Simulation summary

r2SCAN+rVV10//rev-vdW-DF2 predicts that the reaction Rh(acac)(cod)* → Rh(cyclo[CCH2CH2CHCHCH2CH2CH])(acac)* + H* on Rh(211) precovered with 7.9 O per nm² (1.78 nm² cell, acac: acetylacetonate, cod: 1,5-cyclooctadiene) (remark: the same calculation in rev-vdW-DF2 missed its lab check on clean surfaces' barriers; the surface itself rearranges; the slab's lower magnetic state isn't used) has an activation energy from the adsorbed reactant of 0.97 eV.
optB88-vdW//rev-vdW-DF2 predicts that the reaction MoF5* → MoF4* + F* on Mo(110) precovered with 14.3 Al per nm² (1.12 nm² cell) (remark: the same calculation in rev-vdW-DF2 missed its lab check on clean surfaces' barriers; an adsorbed state may be short-lived; it may split as it lands) has an activation energy from the adsorbed reactant of 0.03 eV.
RPBE//rev-vdW-DF2 gives the reaction Ru(CH3)Cp(CO)2* → RuCp(CO)2* + CH3* on Ru(0001) precovered with 7.5 NH per nm² (surface cell area 1.59 nm²) (remark: the layer has a lower arrangement that the search missed; the reactant is unbound in this method, so this means little) an activation energy from the adsorbed reactant of 1.02 eV.
rev-vdW-DF2 predicts that bond scission in CH₃OH* to give CH₃* and OH* on Ir(111) with a pre-existing CO adlayer of density 7.8 nm⁻² (surface cell area 1.03 nm²) (remark: this method missed its lab check on clean surfaces' barriers; the layer rearranges into a higher form than its reference, and a lower one may exist; a lower path, on which other bonds change too, may exist) has an activation energy from the adsorbed reactant of 2.19 eV, a transition-state energy relative to the separately adsorbed products of 1.84 eV, a transition-state energy relative to the gas-phase reactant of 1.78 eV and an ETS(covered) − ETS(clean), both relative to the gas phase of 0.34 eV.